Calculated properties

Task: estimate the PBEsol result for PtPdCo<sub>4</sub> [F-43m].
Answer: average DOS within approximately ±0.4 eV of the Fermi level 1.333 states/eV per atom, spin polarization P close to the Fermi level -78.51 %, Voigt–Reuss–Hill shear modulus 83.09 GPa, VRH-averaged elastic modulus E 222.5 GPa, stiffness matrix element C11 318.4 GPa and stiffness matrix element C12 185.4 GPa